{"formula": "monoclinic MnBr₂·2H₂O", "sg": "C2/m", "xc": "r2SCAN+U+rVV10", "avg. Bader vol. (Mn) [Å³]": 11.3, "avg. Bader vol. (O) [Å³]": 18.4, "avg. Bader vol. (H) [Å³]": 2.3, "avg. Bader vol. (Br) [Å³]": 36.1}